First-principles data

[RPBE//rev-vdW-DF2] dissociation of adsorbed CpH into adsorbed Cp and H on the Al-terminated RuAl(100) surface (remark: not checked against measurements): reaction energy (each species adsorbed separately) = -0.07 eV
[rev-vdW-DF2//r²SCAN+rVV10] Si(100)-(2×1):Cl with one Cl on each dimer atom, etch step (*Ge)2(*SiCl)SiCl → the surface without it + SiCl2(g) (SiCl2 leaving, with its neighbour's Cl; Ge in place of two of the site's Si neighbours), periodic surface cell, 1.18 nm² in area (remark: r2SCAN+rVV10 missed its lab check on desorption; for the first to leave a perfect terrace): reaction energy (to the separated products) = 4.40 eV, desorption energy of the gaseous product = 0.53 eV
[RPBE//rev-vdW-DF2] decomposition of the AlBr adsorbate to Al and Br adatoms on molybdenum (111) (remark: this method puts whole depositions too far uphill): reaction energy (each species adsorbed separately) = -0.38 eV
[r²SCAN+rVV10] amorphous SiO2 with 4.1 OH per 100 Å² of surface, reaction O-H* + Ru(dmpd)2 → O-Ru(dmpd)* + Hdmpd (Ru(dmpd)2 = bis(2,4-dimethylpentadienyl)ruthenium) at a full inhibitor layer of bis(dimethylamino)dimethylsilane (bound by SiMe2(NMe2)2 + H* → SiC4H12N* + C2H7N; 2.1 per nm²), 1.45 nm² of surface per supercell (remark: not checked against measurements; one patch of a glass that a learned potential made; the separated products may be too high; the slab has a lower form): reaction energy (from the separated reactants to the separated products) = 1.63 eV
[RPBE//rev-vdW-DF2] the reaction Mo((CH3)3CN)2(N(CH3)2)2(NH3)* → Mo((CH3)3CN)2(N(CH3)2)(NH3)* + N(CH3)2* on Mo/N-terminated β-Mo2N(001) (remark: this method puts whole depositions too far uphill; the program warned about an electronic state): reaction energy (each species adsorbed separately) = -0.97 eV
[optB88-vdW//rev-vdW-DF2] reaction C2H4* → 2 CH2* on Si-terminated C54-TiSi2(111) (remark: not checked against measurements): reaction energy (each species adsorbed separately) = 0.24 eV
[RPBE//rev-vdW-DF2] elementary step SiI2N(CH3)2* + * → SiIN(CH3)2* + I* on tetragonal MoSi2(112) with Si termination (remark: not checked against measurements): reaction energy (each species adsorbed separately) = -0.51 eV
[rev-vdW-DF2//r²SCAN+rVV10] a-Si3N4 with 4.3 NH2/nm² and 4.3 NH/nm², reaction Mo(cht)(CO)3 → Mo(cht)(CO)2* + CO (Mo(cht)(CO)3 = tricarbonyl(cycloheptatriene)molybdenum), 1.16 nm² of surface per supercell (remark: not checked against measurements; its edge-sharing tetrahedra may be unusually reactive; one patch of a glass that a learned potential made; the slab has a lower form): reaction energy (from the separated reactants to the adsorbed products) = 0.15 eV, reaction energy (from the separated reactants to the separated products) = 0.31 eV, desorption energy of the gaseous product = 0.16 eV
[optB88-vdW//rev-vdW-DF2] fragmentation Ta(NH3)Br4(a) → TaBr4(a) + NH3(a) on (10-11)-oriented ε-TaN with nitrogen termination (remark: this method puts whole depositions too far uphill): reaction energy (each species adsorbed separately) = -0.94 eV
[r²SCAN+rVV10//rev-vdW-DF2] reaction Rh(EtCp)(cod)* + O* → Rh(cyclo[CH2CH2CHCHCH2CHCHCH])(EtCp)* + OH* on Rh(211), cod: 1,5-cyclooctadiene (remark: this method puts whole depositions too far uphill; the slab's lower magnetic state isn't used): reaction energy (each species adsorbed separately) = -1.28 eV
[r²SCAN+rVV10] AlN(0001), with OH on three in four of the top Al atoms and H2O on the rest, etch step *Al + *OH + HF(g) + HF(g) → *Al-F + HF(g) + H2O(g) (HF turning OH into H2O, with a second HF as the proton's relay), 1.00 nm² cell (remark: not checked against measurements; the polar slab has an unscreened field; the surface is metastable, as it has a lower form): reaction energy (from the separated reactants to the separated products, at the best site found) = -0.52 eV
[optB88-vdW//r²SCAN+rVV10] amorphous Al2O3 with 7.2 OH per 100 Å² of surface, reaction [C5H7O2]* + Hf(NMe2)4 → NMe2* + [C5H7O2]Hf(NMe2)3* (Hf(NMe2)4 = tetrakis(dimethylamido)hafnium) at a full inhibitor layer of acetylacetone (enol) (bound by Hacac + OH* → C5H7O2* + H2O; 3.6 per nm²), 1.11 nm² of surface per supercell (remark: not checked against measurements; one patch of a glass that a learned potential made; the slab has a lower form): reaction energy (from the separated reactants to the adsorbed products) = -0.31 eV